Relaxed structures from a DFT study of interstitial O at the B core of the 30° Shockley partial in BAs (F-43m)

They can include metastable forms and reference structures, such as a clean host or a free molecule. Learned potentials proposed many of the starting structures, and made any amorphous part.

The defect in the dipole's cell (As288B288O), relaxed in r2SCAN:
577
Lattice="18.0959 -16.6167 0.8433 17.1672 16.6167 -0.6945 0 0 13.5337" pbc="T T T"
As 10.554 7.954 -0.265
B 12.53 8.637 -0.167
B 24.258 8.634 -0.208
B 14.577 3.106 -0.057
As 14.526 5.178 -0.113
As 20.397 5.177 -0.092
B 16.482 5.866 -0.091
B 22.336 5.874 -0.136
As 16.465 7.938 -0.103
As 22.318 7.935 -0.145
B 18.42 8.625 -0.099
As 12.546 10.722 -0.145
As 18.426 10.696 -0.075
B 14.524 11.4 -0.083
B 20.378 11.382 -0.094
As 18.506 2.413 -0.02
B 20.441 3.109 -0.047
As 14.573 13.476 -0.014
As 20.404 13.453 -0.039
B 16.548 14.169 0.01
As 16.659 -0.352 0.088
B 12.797 0.334 0.078
B 18.588 0.342 0.066
B 22.639 -2.407 0.213
As 10.905 -0.386 0.153
B 10.939 -2.471 0.257
As 24.71 -5.853 0.377
B 9.052 -5.303 0.403
As 9.053 -3.283 0.398
As 26.692 -3.024 0.409
As 7.09 -5.939 0.502
B 26.685 -5.132 0.467
B 5.178 -2.473 0.61
As 5.229 -0.371 0.743
B 28.722 -2.388 0.751
B 3.347 0.353 0.83
As 34.772 -0.354 0.979
As 28.917 -0.314 1.032
B 32.851 0.354 1.023
As 3.549 2.436 1.009
B 5.553 3.113 1.083
As 5.596 5.192 1.157
B 29.124 3.189 1.276
As 29.144 5.236 1.316
B 7.581 5.858 1.32
As 27.184 2.557 1.4
B 25.256 5.9 1.448
B 9.566 8.668 1.392
As 9.649 2.366 1.499
As 11.564 5.173 1.496
As 23.323 5.188 1.542
As 13.517 7.946 1.541
As 25.241 7.952 1.456
As 25.307 -0.319 1.606
As 21.436 2.419 1.645
B 11.607 3.093 1.564
B 23.365 3.12 1.581
As 17.469 5.174 1.61
B 13.529 5.867 1.558
B 19.417 5.864 1.6
As 19.396 7.931 1.588
B 15.483 8.631 1.584
B 21.343 8.619 1.558
As 15.495 10.707 1.61
As 21.342 10.682 1.577
B 17.459 11.394 1.627
As 8.095 -0.564 1.749
B 21.532 0.348 1.727
B 27.128 0.538 1.737
As 15.574 2.413 1.661
B 17.518 3.104 1.659
As 17.501 13.468 1.689
B 19.459 14.162 1.679
B 17.749 -13.473 1.847
As 13.746 -0.361 1.804
As 19.598 -0.349 1.763
B 9.905 0.314 1.81
B 15.675 0.342 1.77
As 15.789 -14.172 1.856
As 17.798 -11.402 1.907
B 19.76 -10.712 1.925
As 19.778 -8.638 1.949
B 15.866 -7.943 1.945
As 15.85 -5.876 1.934
B 17.795 -5.184 1.922
As 17.75 -3.114 1.872
B 13.837 -2.433 1.886
B 19.694 -2.421 1.869
B 13.917 -10.695 1.956
As 13.921 -8.635 1.976
B 21.742 -7.95 1.991
As 21.734 -5.873 1.972
B 11.945 -5.212 1.991
B 23.695 -5.176 2.032
As 11.913 -3.144 1.95
As 23.656 -3.099 1.957
B 25.604 -2.359 1.989
As 25.695 -8.657 2.139
B 10.023 -7.984 2.079
As 10.015 -5.934 2.086
B 8.07 -2.57 2.08
As 27.676 -5.845 2.21
B 6.118 -5.255 2.215
As 6.13 -3.202 2.252
B 29.664 -5.187 2.379
B 6.349 0.318 2.412
As 29.704 -3.104 2.455
B 31.706 -2.434 2.529
As 2.388 -0.36 2.503
B 0.471 0.351 2.551
As 31.87 -0.345 2.701
B 29.967 0.357 2.79
As 6.557 2.387 2.768
As 30.057 2.454 2.931
B 28.174 5.912 3.037
O 27.179 0.285 3.091
B 8.578 3.031 3.094
B 26.237 3.224 3.139
As 8.579 5.141 3.057
As 26.22 5.252 3.132
As 10.554 7.956 3.118
B 10.554 5.856 3.151
B 22.345 5.869 3.244
As 22.322 7.933 3.236
B 12.529 8.64 3.217
B 24.266 8.625 3.172
As 12.544 10.725 3.241
As 12.619 2.403 3.305
As 24.342 2.438 3.275
B 14.572 3.103 3.328
B 20.451 3.106 3.334
As 14.524 5.176 3.27
As 20.403 5.175 3.289
B 16.481 5.865 3.292
As 16.465 7.937 3.279
B 18.421 8.625 3.283
As 18.429 10.697 3.306
B 14.521 11.402 3.304
B 20.384 11.385 3.287
As 20.419 13.458 3.34
B 18.61 0.342 3.444
B 24.414 0.357 3.374
As 18.514 2.413 3.361
As 14.567 13.479 3.375
B 16.541 14.17 3.397
As 18.704 -14.175 3.526
As 16.678 -0.352 3.466
As 22.504 -0.338 3.454
B 12.739 0.333 3.481
B 14.836 -13.467 3.576
B 20.68 -13.476 3.55
As 14.877 -11.396 3.63
As 20.734 -11.403 3.617
B 16.829 -10.707 3.61
As 16.841 -8.636 3.633
B 18.795 -7.946 3.637
As 18.782 -5.874 3.623
B 14.868 -5.19 3.626
B 20.737 -5.185 3.644
As 14.825 -3.122 3.579
As 20.693 -3.112 3.586
B 10.925 -2.459 3.644
B 16.76 -2.423 3.552
B 22.643 -2.41 3.608
As 10.809 -0.393 3.556
B 22.711 -10.721 3.679
As 11.004 -8.658 3.745
As 22.733 -8.637 3.7
B 12.944 -7.953 3.681
As 12.93 -5.891 3.671
B 24.708 -7.947 3.796
As 24.712 -5.848 3.762
B 9.027 -5.24 3.791
As 9.015 -3.173 3.79
As 26.694 -2.996 3.799
As 7.089 -5.935 3.883
B 26.687 -5.115 3.852
B 5.207 -2.478 3.989
As 5.344 -0.39 4.1
B 28.746 -2.386 4.159
B 3.418 0.343 4.182
As 34.751 -0.353 4.377
B 32.827 0.355 4.432
B 27.254 0.535 4.444
As 3.562 2.43 4.382
B 5.56 3.107 4.455
As 5.6 5.189 4.535
As 29.073 -0.335 4.552
B 29.142 3.2 4.67
As 29.153 5.243 4.705
B 7.584 5.857 4.701
As 27.217 2.555 4.809
As 25.241 7.954 4.849
B 9.566 8.667 4.774
As 9.622 2.356 4.888
B 11.595 3.084 4.949
As 11.558 5.167 4.88
As 23.322 5.188 4.931
B 13.526 5.863 4.941
B 25.254 5.903 4.852
As 13.517 7.942 4.923
B 21.342 8.617 4.939
As 15.577 2.413 5.04
As 21.433 2.419 5.035
B 17.52 3.104 5.039
B 23.361 3.12 4.971
As 17.47 5.174 4.991
B 19.417 5.863 4.98
As 19.396 7.93 4.969
B 15.484 8.628 4.966
As 15.498 10.703 4.99
As 21.339 10.679 4.961
B 17.462 11.392 5.008
As 25.457 -0.298 5.14
B 15.685 0.341 5.138
B 21.518 0.347 5.132
As 17.507 13.466 5.067
B 19.466 14.162 5.056
As 15.784 -14.171 5.247
B 17.746 -13.472 5.234
As 13.763 -0.36 5.166
As 19.59 -0.35 5.158
B 9.796 0.301 5.246
As 17.796 -11.4 5.292
B 13.922 -10.691 5.342
B 19.759 -10.71 5.309
As 19.778 -8.635 5.333
B 15.867 -7.942 5.33
As 15.85 -5.875 5.319
B 17.795 -5.184 5.307
As 11.916 -3.145 5.326
As 17.748 -3.114 5.257
As 23.671 -3.09 5.347
B 13.84 -2.432 5.263
B 19.691 -2.421 5.255
As 13.923 -8.632 5.361
B 21.743 -7.948 5.376
As 10.017 -5.936 5.449
As 21.737 -5.869 5.357
B 11.947 -5.212 5.368
B 23.7 -5.17 5.418
B 25.631 -2.355 5.409
As 25.696 -8.658 5.522
B 10.024 -7.985 5.45
B 8.044 -2.563 5.546
As 27.675 -5.845 5.595
B 6.113 -5.26 5.601
As 6.117 -3.211 5.65
B 29.663 -5.193 5.772
As 29.703 -3.112 5.857
B 31.705 -2.434 5.928
As 8.036 -0.559 5.91
As 2.419 -0.36 5.861
B 6.236 0.336 5.851
B 0.502 0.351 5.914
As 31.868 -0.345 6.143
As 6.531 2.398 6.162
B 29.956 0.38 6.265
As 30.057 2.467 6.334
As 8.574 5.142 6.443
B 28.173 5.914 6.424
B 8.568 3.035 6.481
B 26.251 3.159 6.547
As 26.231 5.223 6.528
B 10.553 5.854 6.535
As 10.554 7.952 6.5
B 22.336 5.873 6.627
As 22.318 7.935 6.618
B 12.531 8.633 6.6
B 24.258 8.634 6.553
As 12.551 10.715 6.623
As 12.628 2.404 6.683
As 18.507 2.413 6.744
As 24.337 2.444 6.666
B 14.577 3.106 6.708
B 20.443 3.109 6.717
As 14.527 5.177 6.652
As 20.397 5.177 6.672
B 16.482 5.866 6.674
As 16.465 7.937 6.662
B 18.421 8.624 6.666
As 18.427 10.695 6.69
B 14.529 11.395 6.685
B 20.379 11.382 6.67
As 20.405 13.454 6.726
As 22.52 -0.338 6.841
B 12.797 0.334 6.842
B 18.59 0.342 6.829
B 24.448 0.377 6.79
As 14.582 13.469 6.756
B 16.558 14.166 6.779
As 18.715 -14.175 6.904
B 20.689 -13.478 6.927
B 16.754 -2.423 6.936
As 10.905 -0.386 6.918
As 16.66 -0.352 6.851
B 14.84 -13.464 6.97
As 14.879 -11.395 7.017
As 20.738 -11.404 6.997
B 16.831 -10.706 6.996
As 16.842 -8.635 7.017
B 18.796 -7.945 7.021
As 18.784 -5.873 7.007
B 14.864 -5.189 7.01
B 20.738 -5.183 7.028
As 14.82 -3.12 6.963
As 20.694 -3.11 6.97
B 10.938 -2.471 7.022
B 22.645 -2.409 6.993
B 22.714 -10.725 7.06
As 10.998 -8.648 7.131
As 22.734 -8.64 7.083
B 12.941 -7.952 7.065
As 12.925 -5.889 7.056
As 24.709 -5.854 7.147
B 24.707 -7.951 7.18
B 9.051 -5.303 7.168
B 26.684 -5.132 7.242
As 9.053 -3.283 7.163
As 26.688 -3.023 7.196
As 7.09 -5.938 7.263
B 5.178 -2.473 7.374
B 28.713 -2.376 7.545
As 5.231 -0.371 7.506
B 3.35 0.353 7.593
As 34.804 -0.357 7.75
B 32.9 0.352 7.804
As 3.55 2.436 7.774
B 5.554 3.113 7.849
As 28.872 -0.295 7.933
As 5.596 5.192 7.924
B 29.121 3.187 8.068
As 29.141 5.236 8.093
B 7.582 5.856 8.087
B 25.243 5.929 8.219
As 25.234 7.971 8.222
B 9.568 8.661 8.158
As 9.648 2.366 8.265
As 27.182 2.533 8.261
B 11.608 3.092 8.33
As 11.565 5.171 8.262
As 23.315 5.2 8.311
B 13.53 5.865 8.325
As 13.519 7.942 8.307
B 21.342 8.621 8.322
As 21.342 10.683 8.342
As 15.572 2.413 8.426
As 21.424 2.423 8.414
B 17.515 3.105 8.423
B 23.349 3.134 8.354
As 17.468 5.175 8.375
B 19.414 5.866 8.364
As 19.395 7.933 8.353
B 15.485 8.627 8.35
As 15.499 10.702 8.376
B 17.463 11.391 8.394
B 19.464 14.161 8.446
As 8.095 -0.564 8.513
As 19.581 -0.349 8.531
As 25.388 -0.294 8.53
B 15.671 0.342 8.533
B 21.504 0.35 8.503
As 17.507 13.464 8.456
As 15.808 -14.171 8.626
B 17.76 -13.471 8.615
As 17.746 -3.114 8.639
B 19.689 -2.42 8.636
As 13.743 -0.36 8.568
B 9.905 0.314 8.576
As 17.803 -11.4 8.675
B 13.917 -10.696 8.727
B 19.764 -10.71 8.692
As 13.92 -8.635 8.744
As 19.78 -8.636 8.717
B 15.865 -7.943 8.713
As 15.849 -5.877 8.701
As 21.735 -5.871 8.741
B 17.794 -5.184 8.689
As 11.912 -3.143 8.716
As 23.662 -3.093 8.732
B 13.836 -2.432 8.652
B 10.021 -7.977 8.847
B 21.744 -7.949 8.759
B 11.944 -5.209 8.758
B 23.698 -5.173 8.803
B 8.07 -2.569 8.846
B 25.616 -2.358 8.791
As 25.696 -8.66 8.906
As 10.015 -5.929 8.853
B 27.165 0.576 8.936
As 27.68 -5.856 8.976
B 6.118 -5.253 8.979
As 6.13 -3.201 9.017
B 29.668 -5.196 9.144
As 29.712 -3.116 9.218
B 6.349 0.317 9.178
B 31.718 -2.441 9.295
As 2.402 -0.361 9.272
B 0.493 0.35 9.321
As 31.92 -0.355 9.464
B 30.039 0.347 9.544
As 6.556 2.386 9.535
As 30.088 2.453 9.696
As 8.579 5.139 9.824
B 28.168 5.925 9.804
B 8.578 3.029 9.861
B 26.206 3.293 9.905
As 26.204 5.298 9.899
B 10.555 5.853 9.918
As 10.555 7.95 9.884
B 24.26 8.638 9.939
As 24.321 2.461 10.044
As 14.524 5.176 10.038
B 22.335 5.88 10.01
As 16.465 7.937 10.047
As 22.317 7.941 10.003
B 12.531 8.634 9.983
As 12.548 10.718 10.005
As 12.619 2.403 10.072
As 18.505 2.415 10.127
B 14.572 3.103 10.095
B 20.439 3.112 10.1
As 20.396 5.18 10.055
B 16.481 5.865 10.059
B 18.421 8.625 10.051
As 18.43 10.696 10.074
B 14.525 11.396 10.069
B 20.385 11.385 10.054
As 14.574 13.471 10.139
As 20.421 13.457 10.108
As 16.666 -0.351 10.231
As 22.462 -0.336 10.222
B 12.739 0.334 10.248
B 18.59 0.343 10.208
B 24.35 0.368 10.154
B 16.548 14.167 10.164
As 18.714 -14.175 10.293
B 14.856 -13.464 10.342
B 20.685 -13.475 10.318
As 14.823 -3.122 10.346
B 16.756 -2.423 10.318
As 10.808 -0.392 10.323
As 14.884 -11.395 10.397
As 20.737 -11.402 10.384
B 16.833 -10.705 10.377
B 22.712 -10.722 10.446
As 16.843 -8.635 10.4
B 12.944 -7.949 10.448
B 18.796 -7.946 10.404
As 12.929 -5.888 10.438
As 18.781 -5.874 10.39
B 14.867 -5.189 10.392
B 20.735 -5.185 10.411
As 20.687 -3.113 10.353
B 10.925 -2.458 10.41
B 22.634 -2.406 10.375
As 11.003 -8.648 10.512
As 22.734 -8.638 10.467
As 24.712 -5.854 10.528
B 24.707 -7.951 10.563
B 9.026 -5.236 10.558
B 26.69 -5.138 10.618
As 9.014 -3.17 10.557
As 26.702 -3.032 10.563
As 7.086 -5.926 10.65
B 5.209 -2.479 10.757
B 27.231 0.57 10.767
B 28.741 -2.394 10.9
As 5.347 -0.391 10.87
B 3.422 0.342 10.953
As 34.771 -0.356 11.142
As 28.998 -0.319 11.172
B 32.858 0.351 11.189
As 3.563 2.429 11.151
B 5.561 3.106 11.223
As 5.601 5.189 11.302
B 29.138 3.195 11.41
As 27.213 2.523 11.477
As 29.147 5.24 11.462
B 7.584 5.855 11.468
B 9.567 8.661 11.541
As 11.559 5.166 11.648
B 25.24 5.932 11.613
As 25.234 7.972 11.616
As 9.622 2.356 11.656
B 11.595 3.084 11.717
B 23.34 3.139 11.731
As 23.311 5.203 11.694
B 13.527 5.863 11.709
B 19.415 5.865 11.749
As 13.517 7.942 11.691
As 19.395 7.931 11.738
B 15.484 8.627 11.734
B 21.341 8.619 11.709
As 21.339 10.68 11.73
As 25.507 -0.28 11.763
As 15.575 2.413 11.809
As 21.417 2.424 11.797
B 17.518 3.106 11.808
As 17.469 5.175 11.76
As 15.498 10.703 11.759
B 17.462 11.391 11.776
As 17.507 13.466 11.836
B 19.466 14.161 11.825
As 13.761 -0.36 11.935
As 19.562 -0.349 11.918
B 15.683 0.342 11.907
B 21.472 0.351 11.883
As 15.798 -14.173 12.011
B 17.754 -13.471 12.001
As 17.743 -3.116 12.024
B 13.839 -2.432 12.031
B 19.683 -2.421 12.02
B 9.797 0.302 12.014
As 17.8 -11.4 12.059
B 13.92 -10.693 12.104
B 19.762 -10.709 12.076
As 13.921 -8.633 12.126
As 19.78 -8.634 12.1
B 15.866 -7.943 12.096
B 21.745 -7.946 12.142
As 15.848 -5.877 12.085
As 21.739 -5.866 12.123
B 11.947 -5.21 12.136
B 17.792 -5.185 12.073
As 11.916 -3.144 12.093
As 23.674 -3.08 12.106
B 25.641 -2.344 12.145
B 10.022 -7.979 12.217
As 10.017 -5.932 12.216
B 23.705 -5.165 12.182
As 25.696 -8.661 12.289
B 8.044 -2.563 12.315
As 27.677 -5.855 12.359
B 6.113 -5.259 12.372
As 6.117 -3.211 12.42
B 29.664 -5.195 12.528
As 29.704 -3.115 12.603
As 2.418 -0.361 12.633
B 6.237 0.335 12.621
B 31.702 -2.437 12.68
As 8.036 -0.559 12.681
B 0.5 0.35 12.686
As 31.848 -0.345 12.854
B 29.924 0.375 12.916
As 6.531 2.398 12.93
As 30.05 2.462 13.072
B 8.568 3.036 13.249
B 26.246 3.156 13.24
As 8.574 5.142 13.211
B 28.172 5.912 13.18
As 26.229 5.221 13.257
B 10.553 5.856 13.303
B 24.415 0.382 13.432
As 24.331 2.447 13.402
As 12.628 2.404 13.452
As 22.498 -0.337 13.551
As 18.715 -14.175 13.673
B 14.836 -13.468 13.724
B 20.689 -13.478 13.696
As 14.819 -3.121 13.731
As 20.691 -3.111 13.732
B 16.754 -2.423 13.704
As 14.876 -11.397 13.779
As 20.738 -11.404 13.765
B 16.829 -10.707 13.76
B 22.714 -10.725 13.828
As 16.841 -8.636 13.783
As 22.734 -8.64 13.849
B 12.941 -7.952 13.83
B 18.796 -7.946 13.787
As 12.924 -5.889 13.822
As 18.783 -5.874 13.773
B 14.863 -5.19 13.777
B 20.737 -5.184 13.793
As 10.997 -8.649 13.894
B 24.707 -7.951 13.945
